First-principles data

Compound; System; Functional; Remark; Ionic polarization from formal charges [μC/cm²]
Zr-doped PbTiO₃ perovskite (1 Zr replacing Ti per 8 f.u.); space group P4mm, zero stress, pseudocubic axes with a ≤ b ≤ c; GGA-PBEsol; "not checked against measurements; functionals give different forms of the perovskite cell; the cell is polar, so this may be a frozen ferroelectric's response; includes local shifts around the defects"; 60.8
Ba-doped SrTiO₃ perovskite (4 Ba replacing Sr per 8 f.u.); one quasi-random cell, (110) film at 0% biaxial strain, space group Cc, pseudocubic axes a ≤ b; r²SCAN+rVV10; "not checked against measurements; for one orientation of the dopants; the cell is polar, so this may be a frozen ferroelectric's response; omits the quantum motion that keeps real SrTiO3 non-polar; includes local shifts around the defects"; 18.2
perovskite-phase SrZrO₃ with 1 lanthanum and 1 sodium co-substituted for strontium in every 8 formula units; lowest in energy of the configurations tested, no applied stress, space group Pm, referred to pseudocubic axes a ≤ b ≤ c; GGA-PBEsol; "not checked against measurements; the cell is polar, so this may be a frozen ferroelectric's response; includes local shifts around the defects"; 6.5
perovskite (SrTiO₃)_8 containing 4 Sr-site Ca and 4 Ti-site Hf; single SQS, zero stress, space group P1, pseudocubic axes with a ≤ b ≤ c; GGA-PBEsol; "not checked against measurements; the perovskite cell's tilts and polarity may come from its cation order; the cell is polar, so this may be a frozen ferroelectric's response; omits the quantum motion that keeps real SrTiO3 non-polar; includes local shifts around the defects"; 8.3